Simulation summary

DFT (r2SCAN) gives Ta at the Σ13 (431)[-111] symmetric tilt grain boundary in bcc Mo (one solute atom per 1.01 nm²) (remark: not checked against measurements) a surface segregation energy from a substitutional site in bulk Mo, solute at its most stable site on either fracture surface (negative if bound) of 0.02 eV.
DD-r2SCAN predicts that Te at the O position (TeO) in α-quartz silicon dioxide (net spin moment: 2 μB for charge +2, 1 μB for charge +1, metastable defect configuration for charge +2) (remark: such values missed their lab check) has a lattice relaxation energy in charge state +2, starting from the relaxed structure of charge state +1 of 2.57 eV and a lattice relaxation energy in charge state +1, starting from the relaxed structure of charge state +2 of 1.61 eV.
HSE06-D3//r2SCAN+rVV10 predicts that Pt(MeCp)Me3 adsorbed on hydroxylated α-Al2O3(0001), with 15.3 bridging OH per nm² (adsorbed without dissociation, 0.73/nm²) (remark: not checked against measurements) has an adsorption energy, negative when adsorption is favourable of -0.90 eV.
PBE0-D3(BJ)//ωB97X-D3(BJ) predicts that gaseous IrS3 (name: iridium trisulfide) (remark: not checked against measurements; the double hybrid and the other functionals disagree) has a vertical ionisation energy (VIE) of 8.83 eV.
transition-state theory on RPBE with r2SCAN+rVV10's prefactor gives a lone Ir adatom on 1.5% biaxially compressed Ta(110) (remark: not checked against measurements) a per-path rate constant for hopping in the lowest-barrier direction at 25 °C of 0.71 s⁻¹, a per-path rate constant for hopping in the lowest-barrier direction at 100 °C of 210 s⁻¹, a per-path rate constant for hopping in the lowest-barrier direction at 250 °C of 130000 s⁻¹ and a per-path rate constant for hopping in the lowest-barrier direction at 400 °C of 4.8e+06 s⁻¹.
r2SCAN+rVV10//rev-vdW-DF2 gives HCOO(ads) → CO2(ads) + H(ads) on the Ir(211) surface (remark: the same calculation in rev-vdW-DF2 missed its lab check; a much lower path may exist) an ETS − EIS, with the adsorbed reactant as initial state of 1.19 eV.
HSE06 on r2SCAN+rVV10 geometries gives a freestanding (001)-oriented monoclinic ZrO2 (P21/c) thin film with a thickness of 6 cation layers (each surface carrying 2 added H2O per 27 Å²) (remark: not checked against measurements; sensitive to the arrangement of H) a vacuum-level difference ΔE_vac between the two sides (absolute value) of 0.01 eV and a change in ionization potential relative to the bare film (from the bulk VBM, averaged over both surfaces) of -1.24 eV.
r2SCAN ΔSCF on r2SCAN+rVV10 geometries gives a Mo atom (in ClMoO2; bonded to 2 O and Cl, and to 3 O of the surface) of the adsorbed product of the step O-H* + MoO2Cl2 → O-MoO2Cl* + HCl on hydroxyl-covered β-Ga2O3(010) slab with 5.8 terminal and 5.8 bridging OH per nm² of surface (adsorbate coverage of 0.73 per nm²) (remark: its lab check passed, but had no case like this; its calibration, in a metal, may not carry over; the product may have lower forms; less sure, as electrons probably drifted into a level that the hole pulls down; functionals disagree widely; less sure for a transition metal in a compound) a binding energy Eb of the molybdenum 3d5/2 level with respect to the vacuum level of the surface without adsorbates (calibrated to one measured line) of 237.85 eV.
r2SCAN+rVV10 predicts that the ligand transfer F* + BCl3 → Cl* + BFCl2, which hands Cl to a top Al atom (originally bonded to 6 F; already with 2 Cl in place of as many F) on 6-coordinate surface site on α-AlF3(01-12) (surface unit cell of 1.92 nm²) (remark: not checked against measurements; the product has a lower form) has a ΔE_rxn (separated reactants → separated products) of 2.27 eV and an E_des(product) of 0.66 eV.
rev-vdW-DF2 gives a single C_Ru defect on a site 3.9 Å under the stepped (10-15) surface of Ru (C shifts off the site during geometry optimization) a h_C above the clean-surface top atomic plane of -2.37 Å, a shift of C from its lattice site of 1.82 Å, a distance between C and the closest Ru atom of 1.98 Å, a Bader charge on C of -0.68 e and a Δr_max (host atoms) of 0.13 Å.
hybrid DFT (HSE06) gives the vacancy–B complex (VSi–BSi) in silicon-I (most stable configuration of each charge state) a hydrostatic strain-induced shift in formation energy for charge state q = 0 at ΔV/V = -1.5% of -224 meV, a hydrostatic strain-induced shift in formation energy for charge state q = 0 at ΔV/V = +1.5% of 192 meV, a change in defect formation energy at -2% biaxial strain in the (001) plane, most favorable orientation, charge state 0 of -640 meV, a change in defect formation energy at +2% biaxial strain in the (001) plane, most favorable orientation, charge state 0 of 187 meV, an E_form(ε = -1%) − E_form(ε = 0), uniaxial σ ∥ [110], q = 0, lowest-energy orientation of -240 meV and an E_form(ε = +1%) − E_form(ε = 0), uniaxial σ ∥ [110], q = 0, lowest-energy orientation of 11 meV.
PBEsol ΔSCF on r2SCAN+rVV10 geometries predicts that a surface O atom (bonded to 3 Ti; accepting an H bond from N; 0.1 Å below the adsorbate-free surface's top heavy atom) beside reacted SiMe2(NMe2)2 (turned into C6H19N2Si (with H from the slab, with no bond to the surface)) on TiN(111), with a full layer of O in the places of the next N, and H on one O in three (coverage 1.08 per nm²) (remark: its lab check passed, but had no case like this; an idealized termination; other products may be lower; the hole is probably overscreened in this small cell) has a BE(O 1s) relative to the Fermi edge with single-line experimental calibration of 530.52 eV.
B2GP-PLYP-D3(BJ)//ωB97X-D3(BJ) predicts that the gas-phase dissociative ionization e⁻ + HfF4(NMe3) → HfF4⁺ + NMe3 + 2 e⁻ (remark: not checked against measurements) has a thermochemical onset at 0 K of 15.58 eV.
DFT (r2SCAN) gives a Ga atom (bonded to 5 O; to 4 O without the defect; 1.94 Å from the defect) at an O vacancy (charge +2; the missing O was bonded to 1 In and 2 Ga; nearest metals In at 1.8 Å, Ga at 1.9 Å, Ga at 2.2 Å, Ga at 3.5 Å and Zn at 3.7 Å) in amorphous mixed oxide of indium, gallium and zinc in the atomic proportions 1:2:1 (remark: such values missed their lab check; a learned potential made the glass; includes a lasting rearrangement of the glass) a ⁷¹Ga quadrupolar coupling constant C_Q of 19.6 MHz and a quadrupole asymmetry parameter η of 0.30.
ωB97M-V//r2SCAN+rVV10 predicts that the reaction Zn* + F* + Al(CH3)3(g) → Zn(CH3)* + AlF(CH3)2(g) at a top Zn atom (originally bonded to 5 F) on (110) ZnF2 (surface unit cell of 1.65 nm²) (remark: not checked against measurements) has a reaction energy of the ligand's uptake of -0.01 eV.
DFT (r2SCAN) predicts that magnesium on a gallium site at an I1-type (0001) stacking fault in hexagonal gallium(III) nitride (GaN) (space group P63mc) (charge state -1) has a net atomic charge of Mg from Bader analysis, site nearest the fault plane of 1.70 e, a distance between magnesium and its closest atom, for Mg on the site nearest the fault plane of 2.033 Å, a Bader charge on Mg in the bulk-like region far from the fault of 1.70 e and a nearest-neighbor distance of Mg far from the fault of 2.033 Å.